Computed values

Q: What does r2SCAN+rVV10 give for IrSbS in #31?
A: The bulk modulus is 149 GPa.